First-principles data

compound & space group & functional & effective LO phonon energy ħω_LO [meV] \\
\hline
NaPSn & No. 186 & r2SCAN+rVV10 and r2SCAN & 29 \\